Calculated properties

formula; case; functional; remark; infrared band strength per cell for out-of-plane polarisation [km/mol]
α-cristobalite SiO2(101) with OSi(CH3)3 and OH surface densities of 2.4 and 2.4 nm⁻², respectively; band of the O-H stretch of OH bonded to Si (one mode per cell) at the reacting site before the step O-H* + SiMe3(NMe2) → O-SiMe3* + HNMe2, simulation cell of 1.6 nm²; r²SCAN+rVV10; "not checked against measurements; one of several forms of this termination"; 4.8
clean Si(001)-2×1; band of the scissor of BH2 bonded to C and Si (one mode per cell) at the reacting site after the step BH3(g) → BH2* + H* (at the two atoms of one dimer (bare Si and bare C)), 2.4 nm² cell; rev-vdW-DF2; "not checked against measurements; the product may have lower forms"; 9.1
amorphous InGaZnO4 with 6.9 OH per nm²; band of the antisymmetric Ga-C stretch of CH3 bonded to Ga (one mode per cell) at the reacting site before the step O-GaMe2* + H2O → O-GaMe(OH)* + CH4 (earlier: GaMe3 binds at O-H and loses Me as CH4), 1.2 nm² cell; DFT (PBEsol); "not checked against measurements; one small patch, and a learned potential made the glass; noisy force constants"; 1.1